Relaxed structures from a DFT study of Ga on P's site at the In core of the 90° Shockley partial in InP (F-43m)

They can include metastable forms and reference structures, such as a clean host or a free molecule. Learned potentials proposed many of the starting structures, and made any amorphous part.

The defect in the dipole's cell (GaIn288P287, charge -2), relaxed in r2SCAN:
576
Lattice="20.4103 -20.5032 0.021 22.9027 20.5032 -0.0398 0 0 16.707" pbc="T T T"
P 21.244 -17.528 0.039
In 23.638 -16.667 0.037
P 16.282 -14.12 0.037
P 23.514 -14.108 0.017
In 18.694 -13.257 0.03
P 11.42 -10.701 0.042
P 18.672 -10.691 0.015
In 13.847 -9.837 0.018
In 21.083 -9.831 0.006
In 8.992 -6.343 0.034
P 8.97 -3.782 0.043
In 4.001 -2.98 0.034
P 39.69 -0.438 0.002
In 1.172 0.422 0.033
P 36.869 2.919 0.024
P 7.954 3.036 -0.006
In 39.277 3.814 0.015
P 31.883 6.342 0.035
P 17.394 6.396 -0.016
P 24.589 6.417 -0.02
In 34.318 7.212 0.025
In 27.018 7.259 -0.01
P 19.826 9.822 -0.007
P 27.06 9.825 -0.004
In 15.047 10.667 0.014
In 22.226 10.689 -0.013
In 29.484 10.686 0.016
P 22.191 13.247 -0.007
P 29.475 13.255 0.003
In 17.367 14.11 0.012
In 24.597 14.104 -0.008
P 24.489 16.66 -0.012
In 19.608 17.522 0.004
P 37.645 -3.851 0.055
In 33.012 -3.057 0.138
P 3.607 -0.439 0.097
In 37.207 0.334 0.084
In 8.602 0.527 0.087
In 31.887 3.755 0.086
P 14.997 13.206 0.065
P 33.662 -0.699 0.522
P 12.786 -3.841 2.017
In 29.594 -3.037 2.049
P 29.973 -0.504 1.988
P 15.617 -0.404 1.952
P 22.914 -0.428 2.025
In 18.063 0.417 2.018
In 25.373 0.438 1.953
In 11.419 0.646 1.968
P 18.438 2.965 2.05
P 25.693 2.986 2.033
In 20.845 3.846 2.048
In 28.165 3.799 2.039
In 9.065 7.32 2.033
P 17.635 -17.525 2.131
In 20.038 -16.666 2.125
P 19.92 -14.106 2.112
P 27.089 -14.035 2.078
In 15.027 -13.304 2.127
In 22.321 -13.249 2.104
P 15.04 -10.72 2.114
P 22.283 -10.69 2.091
P 29.453 -10.648 2.067
In 31.87 -9.867 2.072
In 10.215 -9.795 2.132
In 17.459 -9.841 2.105
In 24.677 -9.819 2.086
P 17.515 -7.272 2.098
P 24.706 -7.266 2.074
P 31.859 -7.338 2.065
P 10.236 -7.21 2.124
In 12.691 -6.391 2.078
In 19.937 -6.411 2.084
In 27.105 -6.417 2.065
P 27.195 -3.866 2.051
P 5.275 -3.802 2.13
P 20.087 -3.849 2.076
In 15.243 -2.951 2.054
In 22.51 -2.97 2.054
In 7.707 -2.897 2.133
In 4.894 0.432 2.136
In 40.893 0.423 2.077
P 4.423 2.974 2.097
P 11.363 3.178 2.099
In 35.581 3.64 2.14
In 6.771 3.925 2.062
In 13.777 3.93 2.06
P 35.515 6.268 2.102
P 20.978 6.406 2.065
P 28.238 6.374 2.067
P 13.831 6.468 2.07
In 30.68 7.212 2.129
In 16.233 7.273 2.073
In 23.386 7.277 2.066
P 16.242 9.817 2.093
P 23.434 9.838 2.077
P 30.703 9.799 2.103
In 18.63 10.687 2.078
In 25.849 10.7 2.08
P 18.582 13.236 2.084
P 25.831 13.263 2.083
In 20.972 14.098 2.08
In 28.252 14.136 2.088
P 20.851 16.647 2.074
In 23.24 17.509 2.071
P 22.905 20.057 2.068
In 34.227 -6.431 2.186
In 36.496 -2.878 2.15
P 36.045 -0.399 2.197
P 7.382 -0.337 2.212
P 33.051 2.833 2.206
P 34.159 -3.905 2.269
In 32.387 0.316 2.417
In 28.804 0.423 4.016
P 30.652 -4.055 4.115
P 23.67 -3.842 4.146
In 11.628 -2.963 4.123
In 26.076 -2.979 4.137
P 12.303 -0.471 4.065
P 19.24 -0.423 4.135
P 26.407 -0.434 4.107
In 21.697 0.438 4.107
In 37.436 0.406 4.09
P 14.909 2.983 4.132
P 22.046 2.986 4.126
In 17.3 3.843 4.149
In 24.477 3.85 4.118
P 24.599 6.415 4.144
P 10.241 6.559 4.146
In 27.026 7.269 4.146
P 21.246 -17.526 4.213
In 23.641 -16.667 4.204
P 16.303 -14.104 4.209
P 23.516 -14.109 4.192
In 18.712 -13.248 4.199
In 25.902 -13.235 4.184
P 11.421 -10.709 4.213
P 18.685 -10.688 4.187
P 25.856 -10.685 4.172
In 13.843 -9.821 4.202
In 21.093 -9.83 4.179
In 28.25 -9.847 4.158
P 21.137 -7.272 4.167
P 28.249 -7.31 4.153
P 13.879 -7.244 4.195
In 30.666 -6.569 4.152
In 16.31 -6.378 4.179
In 23.538 -6.396 4.159
In 9.035 -6.265 4.211
P 37.716 -3.868 4.185
P 16.427 -3.806 4.173
P 9.062 -3.657 4.223
In 3.969 -2.986 4.202
In 18.885 -2.97 4.155
P 3.613 -0.437 4.176
P 39.859 -0.44 4.226
In 1.191 0.427 4.177
In 14.694 0.419 4.166
P 29.35 2.94 4.157
P 36.918 2.955 4.226
P 7.864 3.121 4.182
In 39.317 3.84 4.183
In 10.218 4.037 4.202
P 31.883 6.31 4.233
P 17.399 6.4 4.161
In 34.315 7.202 4.179
In 12.656 7.312 4.158
In 19.794 7.265 4.155
P 12.65 9.847 4.156
P 19.824 9.82 4.163
P 27.075 9.841 4.162
In 15.053 10.66 4.183
In 22.223 10.687 4.165
In 29.502 10.717 4.178
P 15.029 13.195 4.218
P 22.184 13.242 4.168
P 29.512 13.3 4.174
In 17.4 14.096 4.179
In 24.588 14.098 4.168
P 24.466 16.652 4.165
In 19.674 17.517 4.179
In 31.876 3.711 4.289
In 32.956 -3.097 4.374
In 8.37 0.602 4.415
P 32.284 -0.612 5.008
In 10.809 0.613 5.782
P 30.211 -0.623 5.887
P 24.711 -7.259 6.248
In 27.114 -6.422 6.241
P 27.204 -3.872 6.228
P 20.091 -3.847 6.233
In 29.61 -3.108 6.188
In 22.508 -2.968 6.23
P 36.262 -0.464 6.189
P 22.873 -0.423 6.201
In 25.287 0.467 6.196
P 18.474 2.977 6.234
P 25.663 3.009 6.22
P 11.419 3.068 6.208
In 20.877 3.848 6.223
In 13.811 3.882 6.235
In 28.117 3.854 6.206
P 13.833 6.433 6.228
P 20.991 6.409 6.24
P 28.223 6.415 6.245
In 9.049 7.331 6.246
In 23.397 7.271 6.234
P 17.644 -17.52 6.32
In 20.047 -16.66 6.307
P 19.922 -14.102 6.291
P 27.079 -14.05 6.29
In 15.082 -13.253 6.297
In 22.323 -13.246 6.281
P 15.065 -10.687 6.285
P 22.286 -10.686 6.269
P 29.448 -10.634 6.259
In 10.219 -9.791 6.295
In 17.482 -9.826 6.273
In 24.679 -9.811 6.256
In 31.862 -9.848 6.269
P 17.53 -7.263 6.254
P 31.859 -7.312 6.266
P 10.234 -7.202 6.298
In 34.253 -6.483 6.327
In 19.949 -6.405 6.251
In 12.677 -6.336 6.286
P 5.214 -3.851 6.29
P 12.746 -3.75 6.3
In 36.547 -3.012 6.272
In 7.623 -2.934 6.293
In 15.244 -2.929 6.287
P 7.011 -0.439 6.339
In 4.642 0.421 6.33
In 18.103 0.43 6.271
In 40.997 0.444 6.291
P 4.378 2.98 6.292
In 35.68 3.829 6.301
In 6.739 3.901 6.293
P 35.562 6.394 6.282
In 30.668 7.242 6.287
In 16.228 7.269 6.251
P 16.242 9.816 6.268
P 23.431 9.83 6.25
P 30.7 9.821 6.272
In 18.636 10.673 6.254
In 25.845 10.679 6.251
P 18.599 13.22 6.258
P 25.809 13.239 6.256
In 20.987 14.093 6.266
In 28.224 14.098 6.256
P 20.873 16.643 6.27
In 23.261 17.514 6.268
P 23.002 20.071 6.278
P 34.211 -3.944 6.405
P 15.651 -0.386 6.371
P 33.249 2.918 6.398
In 33.924 0.429 6.709
P 10.529 -0.471 8.088
In 29.092 0.44 8.094
P 26.587 -0.413 8.202
P 25.873 -10.633 8.348
In 28.271 -9.777 8.338
P 13.901 -7.257 8.346
P 21.138 -7.262 8.343
P 28.305 -7.23 8.334
In 16.334 -6.41 8.347
In 23.543 -6.387 8.335
In 30.715 -6.412 8.343
P 16.479 -3.854 8.331
P 30.797 -3.852 8.317
P 23.685 -3.825 8.317
In 18.917 -2.99 8.329
In 11.279 -2.935 8.29
In 26.092 -2.944 8.299
P 19.343 -0.453 8.308
In 21.739 0.45 8.297
In 37.396 0.383 8.268
P 7.929 2.988 8.349
P 22.055 2.998 8.319
P 29.381 2.98 8.27
P 15.004 3.113 8.326
In 10.282 3.921 8.306
In 17.376 3.914 8.327
In 24.475 3.871 8.312
P 24.59 6.426 8.332
P 10.248 6.467 8.306
P 17.44 6.456 8.335
In 12.653 7.268 8.316
In 19.83 7.298 8.333
In 27.016 7.264 8.339
P 12.652 9.807 8.319
P 19.84 9.847 8.348
P 27.051 9.825 8.348
In 22.241 10.695 8.345
In 17.404 14.05 8.349
P 21.236 -17.526 8.406
In 23.619 -16.652 8.398
P 16.296 -14.113 8.391
P 23.515 -14.092 8.376
In 18.709 -13.251 8.382
In 25.89 -13.182 8.358
P 11.417 -10.683 8.394
P 18.683 -10.687 8.365
In 13.846 -9.828 8.371
In 21.093 -9.825 8.357
In 8.956 -6.385 8.389
P 37.709 -3.911 8.366
P 8.859 -3.829 8.395
In 3.988 -2.992 8.4
P 39.809 -0.447 8.364
In 1.194 0.429 8.444
In 8.157 0.41 8.436
P 36.902 2.926 8.389
In 31.879 3.762 8.415
In 39.317 3.83 8.372
P 31.88 6.348 8.378
In 34.309 7.234 8.364
In 15.047 10.649 8.359
In 29.475 10.674 8.362
P 15.015 13.193 8.403
P 22.195 13.248 8.357
P 29.444 13.237 8.354
In 24.6 14.098 8.354
P 24.482 16.651 8.36
In 19.662 17.498 8.357
P 3.603 -0.449 8.479
In 14.528 0.6 8.491
In 33.212 -3.074 8.572
P 33.956 -0.609 9.193
In 12.055 0.606 9.781
P 35.982 -0.614 10.167
P 12.761 -3.742 10.302
P 29.98 -0.486 10.262
In 25.358 0.454 10.303
P 27.079 -14.046 10.427
P 22.286 -10.684 10.446
P 29.442 -10.646 10.416
In 31.86 -9.883 10.419
In 24.68 -9.808 10.439
P 31.848 -7.352 10.415
P 17.522 -7.276 10.444
P 24.714 -7.253 10.423
In 19.941 -6.41 10.433
In 27.113 -6.4 10.416
In 12.681 -6.322 10.398
P 20.092 -3.848 10.424
P 27.211 -3.845 10.389
In 22.51 -2.962 10.401
In 29.615 -3.03 10.389
In 15.277 -2.939 10.397
P 15.895 -0.446 10.406
P 22.913 -0.419 10.381
In 18.26 0.428 10.422
P 11.423 3.045 10.375
P 18.496 2.986 10.416
P 25.688 2.999 10.389
In 28.155 3.817 10.391
In 6.746 3.91 10.404
In 13.784 3.947 10.391
In 20.887 3.864 10.417
P 35.505 6.297 10.443
P 20.998 6.421 10.425
P 28.235 6.388 10.42
P 13.841 6.481 10.417
In 9.05 7.323 10.374
In 16.245 7.277 10.425
In 23.402 7.283 10.427
P 16.249 9.819 10.443
P 23.437 9.841 10.438
In 18.638 10.684 10.441
In 25.851 10.693 10.441
P 25.823 13.254 10.447
In 20.98 14.095 10.447
In 23.246 17.51 10.448
P 17.648 -17.521 10.498
In 20.052 -16.659 10.497
P 19.921 -14.102 10.473
In 15.032 -13.302 10.473
In 22.322 -13.243 10.465
P 15.045 -10.723 10.456
In 10.218 -9.779 10.486
In 17.465 -9.845 10.454
P 10.238 -7.192 10.474
In 34.235 -6.536 10.542
P 5.245 -3.828 10.498
In 36.523 -3.123 10.47
In 7.668 -2.932 10.532
In 40.894 0.433 10.483
P 4.396 2.973 10.456
In 35.547 3.692 10.454
In 30.674 7.233 10.469
P 30.705 9.815 10.451
P 18.588 13.234 10.456
In 28.24 14.116 10.453
P 20.855 16.648 10.456
P 22.907 20.06 10.477
In 4.813 0.429 10.55
P 33.019 2.879 10.562
P 34.172 -4.008 10.695
P 7.252 -0.392 10.658
In 32.303 0.402 10.862
P 12.33 -0.43 12.127
In 28.799 0.421 12.328
P 26.403 -0.43 12.445
In 10.235 3.996 12.439
In 25.899 -13.239 12.534
P 18.675 -10.7 12.542
P 25.849 -10.689 12.524
In 28.243 -9.855 12.513
In 13.842 -9.816 12.532
In 21.084 -9.837 12.533
P 21.131 -7.276 12.519
P 28.236 -7.318 12.504
P 13.881 -7.24 12.494
In 30.655 -6.593 12.509
In 16.315 -6.389 12.526
In 23.532 -6.397 12.509
P 30.624 -4.077 12.457
P 16.443 -3.825 12.514
P 23.661 -3.841 12.491
In 18.896 -2.974 12.507
In 26.065 -2.976 12.473
In 11.672 -2.897 12.474
P 39.584 -0.44 12.481
In 14.711 0.384 12.486
In 21.759 0.44 12.505
In 37.085 0.401 12.48
P 29.338 2.941 12.501
P 14.911 2.968 12.462
P 22.06 2.992 12.505
P 36.853 2.956 12.531
P 7.868 3.111 12.506
In 17.293 3.838 12.492
In 39.291 3.814 12.529
In 24.488 3.855 12.49
P 17.404 6.398 12.513
P 24.607 6.418 12.508
P 10.246 6.529 12.455
In 34.309 7.213 12.537
In 12.652 7.308 12.498
In 19.797 7.268 12.512
In 27.034 7.271 12.512
P 12.645 9.841 12.504
P 19.825 9.825 12.529
P 27.083 9.842 12.523
In 15.057 10.625 12.541
In 22.225 10.689 12.526
In 29.508 10.722 12.538
P 22.184 13.245 12.537
P 29.525 13.305 12.532
In 24.59 14.099 12.534
P 24.47 16.655 12.539
In 19.63 17.523 12.532
P 21.253 -17.529 12.583
In 23.648 -16.669 12.578
P 16.279 -14.126 12.561
P 23.513 -14.112 12.553
In 18.694 -13.263 12.556
P 11.421 -10.701 12.564
In 9.049 -6.251 12.571
P 37.681 -3.875 12.598
P 9.095 -3.644 12.579
In 3.975 -2.987 12.583
P 3.629 -0.436 12.632
P 19.327 -0.436 12.559
In 1.196 0.423 12.595
In 31.838 3.775 12.641
P 31.867 6.354 12.579
P 15.03 13.155 12.588
In 17.39 14.078 12.55
In 8.41 0.599 12.741
In 32.922 -3.138 12.761
P 32.192 -0.65 13.272
In 10.913 0.659 13.921
P 30.153 -0.662 14.204
In 29.554 -3.153 14.53
P 11.401 3.13 14.496
In 13.787 3.904 14.536
P 19.904 -14.115 14.647
P 27.089 -14.046 14.635
In 22.308 -13.259 14.638
P 15.055 -10.687 14.626
P 22.271 -10.699 14.624
P 29.446 -10.662 14.602
In 31.856 -9.87 14.62
In 17.473 -9.83 14.628
In 24.665 -9.827 14.609
P 17.523 -7.268 14.611
P 24.69 -7.275 14.599
P 31.836 -7.342 14.621
P 10.245 -7.207 14.65
In 12.697 -6.37 14.604
In 19.943 -6.411 14.607
In 27.091 -6.444 14.594
P 20.091 -3.854 14.592
P 27.151 -3.895 14.568
P 12.781 -3.817 14.609
In 15.24 -2.966 14.618
In 22.512 -2.976 14.589
P 36.057 -0.455 14.606
P 22.909 -0.434 14.596
In 18.069 0.42 14.63
In 40.805 0.416 14.597
In 25.326 0.455 14.576
P 4.421 2.974 14.648
P 18.437 2.968 14.594
P 25.672 3 14.586
In 20.85 3.841 14.588
In 28.126 3.837 14.577
In 6.775 3.913 14.624
P 20.981 6.402 14.598
P 28.228 6.401 14.607
P 35.553 6.38 14.628
P 13.838 6.45 14.571
In 9.068 7.303 14.569
In 16.233 7.27 14.602
In 23.392 7.268 14.595
P 16.244 9.814 14.636
P 23.436 9.829 14.608
P 30.701 9.825 14.632
In 18.63 10.687 14.617
In 25.852 10.685 14.61
P 18.581 13.238 14.64
P 25.829 13.248 14.614
In 20.969 14.11 14.621
In 28.248 14.116 14.617
P 20.838 16.664 14.624
In 23.231 17.523 14.621
P 22.864 20.071 14.609
P 17.612 -17.528 14.662
In 20.026 -16.676 14.661
In 15.069 -13.256 14.652
In 10.221 -9.793 14.656
In 34.229 -6.519 14.683
P 5.267 -3.827 14.651
In 36.453 -2.988 14.672
In 7.693 -2.912 14.672
P 15.609 -0.416 14.712
In 4.797 0.424 14.739
P 33.189 2.963 14.714
In 35.632 3.808 14.661
In 30.666 7.248 14.66
P 34.153 -4 14.77
P 7.214 -0.393 14.811
In 33.627 0.45 15.044
Ga 11.421 -0.37 16.286
In 29.157 0.401 16.487
P 26.629 -0.433 16.573
P 29.396 2.953 16.632
In 10.295 3.963 16.625
In 25.889 -13.202 16.708
P 25.855 -10.659 16.699
In 28.256 -9.829 16.688
P 13.897 -7.271 16.696
P 21.129 -7.269 16.701
P 28.257 -7.29 16.686
In 30.66 -6.484 16.701
In 16.326 -6.41 16.706
In 23.536 -6.398 16.693
P 30.66 -3.954 16.662
P 16.466 -3.854 16.693
P 23.68 -3.838 16.677
In 18.906 -3 16.685
In 26.09 -2.957 16.665
In 11.456 -2.914 16.687
P 19.292 -0.457 16.68
In 21.709 0.436 16.666
In 14.15 0.521 16.667
P 14.855 3.017 16.663
P 22.039 2.985 16.674
In 17.263 3.838 16.678
In 24.467 3.86 16.671
P 10.266 6.499 16.657
In 12.671 7.281 16.667
In 19.79 7.265 16.685
P 12.657 9.816 16.677
